First-principles data

At the DFT (r2SCAN) level, Mn1 P1 Ru1 (Pnma, #62) shows a formation energy of -0.68 eV atom⁻¹.
According to DFT (r2SCAN), Ag1 Na1 Te1 (P-6m2, #187) has a formation energy of -0.57 eV atom⁻¹.
According to DFT (r2SCAN), Ba1 Ge6 (Cmcm, #63) has a formation energy of -0.18 eV atom⁻¹.
According to HSE06+D3, Ag1 I2 Tl1 (I4/mcm, #140) has a formation energy of -0.51 eV atom⁻¹.